Computed values

SrBe3O4 (space group P6322), (10-13) surface by DFT (r2SCAN) -> surface formation energy 1.4 J/m2
AlV2O6F·2H2O (010) (space group C2/m) by r²SCAN+rVV10 -> surface formation energy 0.7 J/m2
NaMgZnAlTe4 (102) (space group I-4) by DFT (r2SCAN) (remark: may be polar) -> surface formation energy 0.4 J/m2
LiHf3N4 (110) (space group Pm-3m) by DFT (r2SCAN) -> surface formation energy 1.8 J/m2
C14 MgCo2 (0001) by DFT (r2SCAN) -> surface formation energy 1.8 J/m2
RbIn4As3Te2 (001) (space group P-4m2) by DFT (r2SCAN) (remark: may be polar) -> surface formation energy 0.6 J/m2
YAgZnAs2 (space group P3m1), (0001) surface by DFT (r2SCAN) (remark: may be polar) -> surface formation energy 0.6 J/m2
Sr3LuInO6 (02-21) (space group R-3c) by DFT (r2SCAN) -> surface formation energy 1.2 J/m2
Na22Sb7S31 (010) (space group P2) by DFT (r2SCAN) -> surface formation energy 0.2 J/m2
Ca3PtO6 (space group R-3), (11-23) surface by DFT (r2SCAN) -> surface formation energy 1.0 J/m2
Ba16TiOsW6O40 (space group P1), (111) surface by DFT (r2SCAN) -> surface formation energy 0.6 J/m2
CuAl3PN5 (111) (space group P-421m) by r²SCAN+rVV10 (remark: may be polar) -> surface formation energy 2.7 J/m2
Ca5Sb3 (11-22) (space group P63/mcm) by DFT (r2SCAN) -> surface formation energy 0.6 J/m2
Mg2HgAs2 (011) (space group Ibca) by DFT (r2SCAN) -> surface formation energy 0.5 J/m2
Ag2CuTaTe4 (100) (space group P-42m) by DFT (r2SCAN) (remark: may be polar) -> surface formation energy 0.4 J/m2
Hf4SiN2 (023) (space group Cmcm) by DFT (r2SCAN) -> surface formation energy 2.0 J/m2